DFT results

crystal & system & functional & remark & initial-state O 1s binding-energy shift (relative to its element's mean in the defect-free film) [eV] & initial-state O 1s binding-energy shift (relative to the same atom without the defect) [eV] \\
\hline
a-InGaZnO₄ (low density, 5.24 g/cc) & O atom (bonded to 1 In, 1 Ga and 1 Zn; to 1 In, 1 Ga and 2 Zn without the defect; 2.22 Å from the defect) at an O vacancy holding one H (charge +1; as H on metal; the missing O was bonded to 2 In and 1 Ga; nearest metals In at 2.0 Å, Ga at 2.0 Å, In at 2.1 Å, Ga at 3.0 Å and In at 3.5 Å) & r2SCAN & not checked against measurements; a learned potential made the glass; without the cell's charged background, about 0.2 eV higher per unit of positive charge; with the core hole its sign may differ & -0.18 & -0.18 \\